## the reaction MoOI* → MoO* + I* on Mo/Si-terminated tetragonal MoSi2(110)
rev-vdW-DF2 results
remark: the saddle has no imaginary mode on a rigid slab
length of the breaking Mo-I bond in the transition state: 4.89 Å
q_Bader(ads) at the TS: -0.84 e
zero-point energy contribution to the forward activation barrier: -0.01 eV

## the reaction MoI2* → MoI* + I* on Mo/N-terminated β-Mo2N(001)
rev-vdW-DF2 results
length of the breaking Mo-I bond in the transition state: 3.19 Å
imaginary frequency of the transition state (magnitude, rigid slab): 18 cm-1
q_Bader(ads) at the TS: -0.42 e
zero-point energy contribution to the forward activation barrier: -0.01 eV

## the reaction MoO2I2* → MoO2I* + I* on Mo(321)
rev-vdW-DF2 results
remark: it probably has a faster way to split
length of the breaking Mo-I bond in the transition state: 3.27 Å
imaginary frequency of the transition state (magnitude, rigid slab): 44 cm-1
q_Bader(ads) at the TS: -2.22 e
zero-point energy contribution to the forward activation barrier: -0.02 eV

## surface decomposition of MoOI₃* to MoOI₂* + I* on the Si termination of Mo₃Si(110)
rev-vdW-DF2 results
length of the breaking Mo-I bond in the transition state: 4.04 Å
imaginary frequency of the transition state (magnitude, rigid slab): 31 cm-1
q_Bader(ads) at the TS: -1.62 e
zero-point energy contribution to the forward activation barrier: -0.02 eV